## diamond cubic elemental silicon [No. 227], selenium at a substitutional site adjacent to sulfur at a substitutional site, total magnetization (μB): 0 for q = +2, 1 for q = +1
DD-r2SCAN results
remark: such values missed their lab check
0 K emission peak width (FWHM) for capture of a CBM electron by the +2 charge state: 0.05 eV
emission FWHM at 0 K for hole capture in charge state +1: 0.06 eV